At the r²SCAN + spin-orbit coupling level, AgMnSe2 (P-3m1, #164) shows an orbital magnetic moment of manganese with spins along [0.02 0.01 1] of 0.019 Bohr magnetons, an orbital magnetic moment of selenium with spins along [0.02 0.01 1] of 0.014 Bohr magnetons, an orbital moment μL of Mn for b-axis magnetisation of 0.018 Bohr magnetons and an orbital moment μL of Se for b-axis magnetisation of 0.016 Bohr magnetons.
According to r²SCAN + spin-orbit coupling, MnTiS3 (R-3, #148) has a μ_orb of Mn (spins ∥ c) of 0.004 Bohr magnetons and a Mn orbital moment for magnetization along the a axis of 0.005 Bohr magnetons.
At the r²SCAN + spin-orbit coupling level, HfTa2Fe3 (P4/mmm, #123) shows a μ_orb of Ta (spins ∥ c) of -0.014 Bohr magnetons and a Hf orbital moment for magnetization along the a axis of -0.022 Bohr magnetons.
According to r²SCAN + spin-orbit coupling, NiCoTe2 (P-4m2) has a Co orbital moment for magnetization along [110] of 0.120 Bohr magnetons.
At the r²SCAN + spin-orbit coupling level, Cr8Mn (I4/mmm, #139) shows a μ_orb of Mn (spins ∥ c) of 0.007 Bohr magnetons and a Mn orbital moment for magnetization along the a axis of 0.007 Bohr magnetons.
At the r²SCAN + spin-orbit coupling level, Cr3Rh3Ir2 (Immm) shows a μ_orb of Ir (spins ∥ c) of 0.107 Bohr magnetons and an Ir orbital moment for magnetization along the a axis of 0.100 Bohr magnetons.
At the r²SCAN + spin-orbit coupling level, ZnAlCrS4 (Imma, #74) shows an orbital moment μL of Cr for b-axis magnetisation of -0.016 Bohr magnetons and a μ_orb of Cr (spins ∥ c) of -0.016 Bohr magnetons.
According to r²SCAN + spin-orbit coupling, Fe2RuGaC (P4/mmm, #123) has a μ_orb of Fe (spins ∥ c) of 0.050 Bohr magnetons and a Fe orbital moment for magnetization along [110] of 0.054 Bohr magnetons.
At the r²SCAN + spin-orbit coupling level, Cr2Mn3Ga (P4/mmm, #123) shows a μ_orb of Cr (spins ∥ c) of -0.017 Bohr magnetons, a μ_orb of Ga (spins ∥ c) of -0.004 Bohr magnetons, a Cr orbital moment for magnetization along the a axis of -0.016 Bohr magnetons and a Ga orbital moment for magnetization along the a axis of -0.001 Bohr magnetons.
At the r²SCAN + spin-orbit coupling level, CaCrNiP2 (I-4m2, #119) shows a μ_orb of Ca (spins ∥ c) of -0.002 Bohr magnetons, a Ca orbital moment for magnetization along the a axis of -0.001 Bohr magnetons and a Cr orbital moment for magnetization along the a axis of -0.001 Bohr magnetons.
At the r²SCAN + spin-orbit coupling level, Y4Fe2InGe4 (C2/m, #12) shows an orbital magnetic moment of iron with spins along [0.30 0 1] of 0.072 Bohr magnetons and an orbital magnetic moment of iron with spins along [−0.97 0 1] of 0.071 Bohr magnetons.
According to r²SCAN + spin-orbit coupling, Co3Pt (Pmmm, #47) has an orbital moment μL of Pt for b-axis magnetisation of 0.085 Bohr magnetons and a μ_orb of Pt (spins ∥ c) of 0.095 Bohr magnetons.
At the r²SCAN + spin-orbit coupling level, WCrCoIr (Pmmm, #47) shows an orbital moment μL of Co for b-axis magnetisation of 0.058 Bohr magnetons and an orbital moment μL of Ir for b-axis magnetisation of 0.010 Bohr magnetons.
According to r²SCAN + spin-orbit coupling, Cr3Se2S2 (C2/m) has an orbital magnetic moment of selenium with spins along [−0.24 0 1] of 0.006 Bohr magnetons and an orbital moment μL of Se for b-axis magnetisation of 0.007 Bohr magnetons.
At the r²SCAN + spin-orbit coupling level, CoNi3As2 (Ibam, #72) shows a Co orbital moment for magnetization along the a axis of 0.015 Bohr magnetons and an orbital moment μL of Co for b-axis magnetisation of 0.014 Bohr magnetons.
According to r²SCAN + spin-orbit coupling, AuCrS4 (P2/m, #10) has an orbital moment μL of Cr for b-axis magnetisation of -0.010 Bohr magnetons and an orbital magnetic moment of chromium with spins along [1 0 −0.65] of -0.014 Bohr magnetons.
At the r²SCAN + spin-orbit coupling level, MnPdAu2 (I-4m2, #119) shows a μ_orb of Mn (spins ∥ c) of 0.009 Bohr magnetons, a μ_orb of Pd (spins ∥ c) of 0.008 Bohr magnetons, a Mn orbital moment for magnetization along the a axis of 0.007 Bohr magnetons and a Pd orbital moment for magnetization along the a axis of 0.008 Bohr magnetons.
According to r²SCAN + spin-orbit coupling, Fr3MnBr5 (I4/mcm, #140) has a μ_orb of Mn (spins ∥ c) of 0.013 Bohr magnetons and a Mn orbital moment for magnetization along the a axis of 0.014 Bohr magnetons.
According to r²SCAN + spin-orbit coupling, SrMnZrN3 (P21/m) has an orbital magnetic moment of manganese with spins along [1 0 −0.46] of -0.011 Bohr magnetons and an orbital magnetic moment of manganese with spins along [0.74 0 1] of -0.002 Bohr magnetons.
At the r²SCAN + spin-orbit coupling level, Cd4MnSe5 (I-4, #82) shows a μ_orb of Mn (spins ∥ c) of 0.011 Bohr magnetons and a Mn orbital moment for magnetization along the a axis of 0.011 Bohr magnetons.
According to r²SCAN + spin-orbit coupling, Ni2PtAl (I-4m2, #119) has a μ_orb of Al (spins ∥ c) of -0.002 Bohr magnetons and an Al orbital moment for magnetization along the a axis of -0.002 Bohr magnetons.
At the r²SCAN + spin-orbit coupling level, CrAu3 (P63/mmc) shows a μ_orb of Cr (spins ∥ c) of -0.019 Bohr magnetons and a Cr orbital moment for magnetization along the a axis of -0.027 Bohr magnetons.
At the r²SCAN + spin-orbit coupling level, CoNi3Rh2 (C2/m, #12) shows an orbital magnetic moment of cobalt with spins along [−0.01 0 1] of 0.085 Bohr magnetons, an orbital magnetic moment of rhodium with spins along [−0.01 0 1] of 0.046 Bohr magnetons, an orbital magnetic moment of cobalt with spins along [1 0 0.37] of 0.107 Bohr magnetons and an orbital magnetic moment of rhodium with spins along [1 0 0.37] of 0.052 Bohr magnetons.
According to r²SCAN + spin-orbit coupling, Sc4Co2NiGa (R-3m, #166) has a μ_orb of Ga (spins ∥ c) of -0.002 Bohr magnetons and a Ga orbital moment for magnetization along the a axis of -0.001 Bohr magnetons.
At the r²SCAN + spin-orbit coupling level, Ti3Fe2Co (P4/mmm, #123) shows a μ_orb of Fe (spins ∥ c) of 0.021 Bohr magnetons and a Fe orbital moment for magnetization along the a axis of 0.022 Bohr magnetons.
According to r²SCAN + spin-orbit coupling, CrRh2Zn (P4/mmm, #123) has a μ_orb of Cr (spins ∥ c) of 0.007 Bohr magnetons and a Cr orbital moment for magnetization along the a axis of 0.002 Bohr magnetons.
At the r²SCAN + spin-orbit coupling level, CrGeON (P4/nmm, #129) shows a Cr orbital moment for magnetization along the a axis of -0.019 Bohr magnetons.
At the r²SCAN + spin-orbit coupling level, CrRh8Pt2 (C2/m, #12) shows an orbital magnetic moment of chromium with spins along [0.49 0 1] of 0.021 Bohr magnetons, an orbital magnetic moment of platinum with spins along [0.49 0 1] of 0.028 Bohr magnetons, an orbital moment μL of Cr for b-axis magnetisation of 0.007 Bohr magnetons and an orbital moment μL of Pt for b-axis magnetisation of 0.023 Bohr magnetons.
According to r²SCAN + spin-orbit coupling, Mn2CrS6 (C2/m, #12) has an orbital magnetic moment of manganese with spins along [0.52 0 1] of 0.002 Bohr magnetons, an orbital magnetic moment of chromium with spins along [0.52 0 1] of -0.017 Bohr magnetons, an orbital moment μL of Mn for b-axis magnetisation of 0.003 Bohr magnetons and an orbital moment μL of Cr for b-axis magnetisation of -0.020 Bohr magnetons.
According to r²SCAN + spin-orbit coupling, Mn2Pd9As (P4/mmm, #123) has a μ_orb of Mn (spins ∥ c) of 0.013 Bohr magnetons and a Mn orbital moment for magnetization along the a axis of 0.013 Bohr magnetons.
At the r²SCAN + spin-orbit coupling level, FeNi2RhN (P4/mmm, #123) shows a μ_orb of Fe (spins ∥ c) of 0.069 Bohr magnetons, a μ_orb of Rh (spins ∥ c) of 0.084 Bohr magnetons and a Fe orbital moment for magnetization along the a axis of 0.029 Bohr magnetons.
According to r²SCAN + spin-orbit coupling, RbFeZrS3 (Cmcm, #63) has a Fe orbital moment for magnetization along the a axis of 0.073 Bohr magnetons and a Zr orbital moment for magnetization along the a axis of -0.010 Bohr magnetons.